DFT results

## Y2CoAg(1 1 0) surface in P4/mmm, no. 123, 4.7 Å thin film
r²SCAN results
remark: doubtful: it includes the strain energy of another functional's geometry
E_surf: 1.07 J/m²

## SrAuIn(1 0 0) surface in Pnma, no. 62, 15.3 Å thin film
r2SCAN+SOC results
remark: doubtful: it includes the strain energy of another functional's geometry
E_surf: 0.87 J/m²

## ordered Ta0.5Nb1.5TiC3(1 0 0) surface in C2/m, no. 12, 9.3 Å thin film
GGA-PBEsol results
E_surf: 3.53 J/m²

## TiNb3CN3(11-20) surface in R3m, no. 160, 4.6 Å thin film
r²SCAN results
remark: doubtful: it includes the strain energy of another functional's geometry
E_surf: 2.79 J/m²

## Ru2NiAl2(1 1 0) surface in I4mm, no. 107, 6.2 Å thin film
optB86b-vdW results
remark: doubtful: it includes the strain energy of another functional's geometry
E_surf: 2.25 J/m²

## Au4Ag3Sn2(1 0 0) surface in C2/m, no. 12, 17.5 Å thin film
HSE results
remark: doubtful: it includes the strain energy of another functional's geometry
E_surf: 0.68 J/m²

## Sr2Pd in I4/mcm, (100) surface, 11.1 Å film
GGA-PBEsol results
E_surf: 0.38 J/m²

## Y3ZnGa3Ge2(10-10) surface in P-62m, no. 189, 18.3 Å thin film
r2SCAN+SOC results
remark: doubtful: it includes the strain energy of another functional's geometry
E_surf: 1.02 J/m²

## MgHg2SSe2(0 1 0) surface in Cmc21, no. 36, 10.9 Å thin film
HSE results
E_surf: 0.26 J/m²

## LaRhSn2(1 0 0) surface in Cmcm, no. 63, 9.0 Å thin film
r²SCAN results
E_surf: 1.10 J/m²

## Cu2HgGeS2Te2(1 1 0) surface in Fmm2, no. 42, 8.7 Å thin film
HSE results
remark: doubtful: it includes the strain energy of another functional's geometry
E_surf: 0.48 J/m²

## Ta2NbMo3(1 1 0) surface in P4/mmm, no. 123, 4.5 Å thin film
r²SCAN results
E_surf: 2.87 J/m²

## LaNi2BiAs(1 0 0) surface in P4/nmm, no. 129, 8.8 Å thin film
r²SCAN results
remark: doubtful: the cells may differ in a second way, such as a distortion that only some of them made, so their differences needn't come from the stated change
E_surf: 0.80 J/m²

## RaCoN3(0 1 0) surface in C2/m, no. 12, 4.5 Å thin film
GGA-PBEsol results
E_surf: 0.40 J/m²

## BaAg2HfSe4(0 1 0) surface in I222, no. 23, 11.4 Å thin film
GGA-PBEsol results
E_surf: 0.19 J/m²

## YRe4Si2(0 0 1) surface in P42/mnm, no. 136, 4.1 Å thin film
HSE12s results
remark: doubtful: it includes the strain energy of another functional's geometry
E_surf: 3.13 J/m²

## LaNi2GeSb in P4/nmm, (110) surface, 4.3 Å film
HSE results
remark: doubtful: it includes the strain energy of another functional's geometry
E_surf: 1.16 J/m²

## ScNi2Ga(1 1 0) surface in Fm-3m, no. 225, 8.4 Å thin film
PET-OMat-S (machine-learned potential) results
E_surf: 1.26 J/m²

## YAg2Al2 in P4/nmm, (110) surface, 4.2 Å film
N12 results
remark: doubtful: it includes the strain energy of another functional's geometry
E_surf: 1.35 J/m²

## Gd2Tl(11-20) surface in P63/mmc, no. 194, 5.4 Å thin film
HSE results
remark: doubtful: it includes the strain energy of another functional's geometry
E_surf: 0.79 J/m²

## Zr8Au in I4/mmm, (100) surface, 4.8 Å film
EAM (force field) results
E_surf: 1.52 J/m²

## BaAgSF(1 0 0) surface in P4/nmm, no. 129, 12.6 Å thin film
r²SCAN results
E_surf: 0.68 J/m²

## Zr5RhZn4(1 1 0) surface in P4/mmm, no. 123, 9.4 Å thin film
r2SCAN+SOC results
remark: doubtful: it includes the strain energy of another functional's geometry
E_surf: 1.78 J/m²

## Nb8Ni in I4/mmm, (110) surface, 6.8 Å film
r²SCAN results
E_surf: 2.48 J/m²

## β-thorium disilicide(10-11) surface, 10.7 Å thin film
r²SCAN results
E_surf: 0.96 J/m²

## TiV2(1 1 0) surface in I4/mmm, no. 139, 8.6 Å thin film
HSE results
remark: doubtful: it includes the strain energy of another functional's geometry
E_surf: 2.40 J/m²

## Hf3Ni2Si4(1 1 0) surface in C2/m, no. 12, 10.7 Å thin film
HISS+SOC results
remark: doubtful: it includes the strain energy of another functional's geometry
E_surf: 2.05 J/m²

## RhTaO4(0 0 1) surface in P2/c, no. 13, 7.7 Å thin film
HSE results
E_surf: 1.75 J/m²

## Tl2PtCl4Br2(1 0 1) surface in I4/mmm, no. 139, 17.1 Å thin film
HISS results
remark: doubtful: it includes the strain energy of another functional's geometry
E_surf: 0.05 J/m²

## SrZn3 in Pmmn, (100) surface, 6.4 Å film
HISS results
remark: doubtful: it includes the strain energy of another functional's geometry
E_surf: 0.74 J/m²

## TaW5Mo6(0 0 1) surface in Immm, no. 71, 6.7 Å thin film
HSE results
remark: doubtful: it includes the strain energy of another functional's geometry
E_surf: 3.64 J/m²

## TaRuAu in I4mm, (110) surface, 4.7 Å film
r²SCAN results
E_surf: 1.90 J/m²